Simulation summary

With HSE, we obtain for K$_6$H$_4$IBr in C2/m, no. 12 (remark: doubtful) a conduction-band effective mass of 0.58 m₀.
Calculations on HfRbCsCl$_6$ in F-43m, no. 216 with r²SCAN (remark: doubtful) yield a conduction-band effective mass of 2.01 m₀.
With WC+SOC, we obtain for ordered ZnSe$_{0.75}$Te$_{0.25}$ in I-42m, no. 121 a conduction-band effective mass of 0.08 m₀.
With GGA-PBEsol, we obtain for ScCN$_2$F in Cmcm, no. 63 a conduction-band effective mass of 0.54 m₀.
With GGA-PBEsol, we obtain for BiAlNaH in P6$_3$mc, no. 186 a conduction-band effective mass of 0.06 m₀.
Calculations on PbSrSeO$_6$ in P312, no. 149 with GGA-PBEsol yield a conduction-band effective mass of 0.40 m₀.
Calculations on GeSb$_2$S$_4$ in R-3m, no. 166 with r2SCAN+rVV10 yield a conduction-band effective mass of 0.23 m₀.
Calculations on Cd$_3$MgS$_2$Se$_2$ in R3m, no. 160 with HSEsol yield a conduction-band effective mass of 0.22 m₀.
With LDA+U, we obtain for TaAuO$_3$ in R-3c, no. 167 a conduction-band effective mass of 0.44 m₀.
Calculations on SrNa$_4$As$_2$ in R-3m, no. 166 with r2SCAN+SOC yield a conduction-band effective mass of 0.12 m₀.
Calculations on Mg$_4$KSb$_3$ in R-3m, no. 166 with AK13 yield a conduction-band effective mass of 0.39 m₀.
With GGA-PBEsol, we obtain for GaInPoSe$_2$ in Cc, no. 9 a conduction-band effective mass of 0.13 m₀.